DFT results

clean Ge(001) 2×1, reaction Si2H6(g) → Si2H5* + H* (dissociative adsorption; Si2H5 goes to the P atom and H to the Ge atom) at the two atoms of one dimer (bare Ge and bare P), surface cell area 2.56 nm²
functional: r²SCAN+rVV10
r(Si-P), bond formed, in the product geometry: 2.26 angstrom
r(H-Ge), bond formed, in the product geometry: 1.54 angstrom